First-principles data

* tetragonal SrTiO$_3$ (I4/mcm), $\mathrm{Os_{Ti}}$, charge +2, spin 1, about C1 symmetry, nucleus: Sr with 12 O at 2.66 to 2.88 Å, 3.42 Å from the atom with the most spin, mean of 2 alike: PBEsol on HSE06 geometries (remark: some of the distortion may be the host's own; the isotropic part lacks core polarization) strontium-87 Fermi-contact hyperfine coupling -0.87 MHz, axial hyperfine constant b(⁸⁷Sr) (with A∥ = a + 2b) -0.14 MHz